compound	case	theory	remark	Bader charge of Br (ground state) [e]	Bader charge of Br (with the core hole, counting its charge) [e]	adsorbate's gain of Bader electrons with the core hole (which overstates the charge transfer)
clean α-Al2O3(0001) slab	Br atom (bonded to Ti, and to Al of the surface; Br-Ti 2.63 Å, Br-surface Al 2.41 Å) of intact adsorbed TiBr4, areal coverage of 0.73 per square nanometer	r2SCAN on r2SCAN+rVV10 geometries	partly dissociated, with a bond stretched by over 18%	-0.66	0.04	0.22